Simulation summary

Within PBEsol, tetragonal (P42/nmc) HfO2 with Nb on 3.12% of the cation sites and N on 1.56% of the anion sites (stress-free, one quasi-random Hf31NbO63N cell) (remark: not checked against measurements) is found to have a shortest cell edge in the pseudocubic setting of 5.044 Å, a bpc (apc ≤ bpc ≤ cpc) of 5.044 Å and a longest edge of the pseudocubic cell of 5.170 Å.
Within PBEsol, tetragonal HfO2:Gd,Nb (P42/nmc, 6.25% Gd and 6.25% Nb relative to all cations) (zero stress, one Hf28Gd2Nb2O64 special quasirandom structure (SQS)) (remark: not checked against measurements; the tetragonal cell is distorted, and is tetragonal only on average) is found to have a shortest cell edge in the pseudocubic setting of 5.072 Å, a bpc (apc ≤ bpc ≤ cpc) of 5.086 Å and a longest edge of the pseudocubic cell of 5.178 Å.
monoclinic HfO2, space group P21/c, with Si substituted on 6.25% of the cation sublattice (-3% biaxial strain relative to the polar phase's (111) plane, lowest-energy orientation for this phase, one Hf30Si2O64 SQS cell) was studied in PBEsol (remark: not checked against measurements; the monoclinic phase is strongly distorted), where its shortest cell edge in the pseudocubic setting equals 4.982 Å, its bpc (apc ≤ bpc ≤ cpc) equals 5.111 Å and its longest edge of the pseudocubic cell equals 5.324 Å.
ZrO2 + 6.25 at.% Sc (cation basis), orthorhombic Pbca, antipolar, with 1.56% of O sites empty to balance the dopant charge (-3% biaxial strain relative to the polar phase's (001) plane, lowest-energy orientation for this phase, one Zr30Sc2O63 SQS cell) was studied in LDA (remark: not checked against measurements), where its shortest cell edge in the pseudocubic setting equals 4.865 Å, its bpc (apc ≤ bpc ≤ cpc) equals 5.045 Å and its longest edge of the pseudocubic cell equals 5.253 Å.
Within PBEsol, tetragonal (P42/nmc) HfO2 with Ta on 6.25% of the cation sites and N on 3.12% of the anion sites (stress-free, one quasi-random Hf30Ta2O62N2 cell) (remark: not checked against measurements; the tetragonal cell is distorted, and is tetragonal only on average) is found to have a shortest cell edge in the pseudocubic setting of 5.047 Å, a bpc (apc ≤ bpc ≤ cpc) of 5.078 Å and a longest edge of the pseudocubic cell of 5.201 Å.
m-ZrO2 (space group P21/c) with substitutional Sc at 3.12% of cation sites and F at 1.56% of anion sites (zero stress, one Zr31ScO63F special quasirandom structure (SQS)) was studied in PBEsol (remark: not checked against measurements), where its shortest cell edge in the pseudocubic setting equals 5.130 Å, its bpc (apc ≤ bpc ≤ cpc) equals 5.205 Å and its longest edge of the pseudocubic cell equals 5.298 Å.
La-doped m-ZrO2 (space group P21/c), 6.25 cat.% La, with 1.56% compensating and 1.56% uncompensated vacancies on the O sites (zero stress, one Zr30La2O62 special quasirandom structure (SQS)) was studied in HSE06 (remark: not checked against measurements), where its shortest cell edge in the pseudocubic setting equals 5.164 Å, its bpc (apc ≤ bpc ≤ cpc) equals 5.231 Å and its longest edge of the pseudocubic cell equals 5.337 Å.
Within r²SCAN+rVV10, non-polar orthorhombic (Pbcn) HfO2 with uncompensated vacancies on 4.69% of the O sites (variable-cell relaxation to zero stress, Hf32O61 supercell) (remark: not checked against measurements) is found to have a shortest cell edge in the pseudocubic setting of 4.936 Å, a bpc (apc ≤ bpc ≤ cpc) of 5.164 Å and a longest edge of the pseudocubic cell of 5.636 Å.
tetragonal (P42/nmc) HfO2 with Cr on 18.8% of the cation sites and compensating vacancies on 4.69% of the O sites (stress-free, one quasi-random Hf26Cr6O61 cell) was studied in r²SCAN+rVV10 (remark: not checked against measurements; the tetragonal cell is distorted, and is tetragonal only on average), where its shortest cell edge in the pseudocubic setting equals 5.017 Å, its bpc (apc ≤ bpc ≤ cpc) equals 5.023 Å and its longest edge of the pseudocubic cell equals 5.086 Å.
non-polar orthorhombic (Pbcn) HfO2 with Er on 6.25% of the cation sites and compensating vacancies on 1.56% of the O sites (stress-free, one quasi-random Hf30Er2O63 cell) was studied in PBEsol (remark: not checked against measurements), where its shortest cell edge in the pseudocubic setting equals 4.947 Å, its bpc (apc ≤ bpc ≤ cpc) equals 5.204 Å and its longest edge of the pseudocubic cell equals 5.674 Å.
the nonpolar Pbcn phase of HfO2 with 12.5% cation-site La and 6.25% anion-site F substitution (zero stress, one Hf28La4O60F4 special quasirandom structure (SQS)) was studied in r²SCAN+rVV10 (remark: not checked against measurements), where its shortest cell edge in the pseudocubic setting equals 5.007 Å, its bpc (apc ≤ bpc ≤ cpc) equals 5.256 Å and its longest edge of the pseudocubic cell equals 5.699 Å.
monoclinic (P21/c) HfO2 with Ca on 3.12% of the cation sites, compensating vacancies on 1.56% of the O sites and uncompensated vacancies on 1.56% of the O sites (stress-free, one quasi-random Hf31CaO62 cell) was studied in LDA (remark: not checked against measurements), where its shortest cell edge in the pseudocubic setting equals 5.055 Å, its bpc (apc ≤ bpc ≤ cpc) equals 5.142 Å and its longest edge of the pseudocubic cell equals 5.221 Å.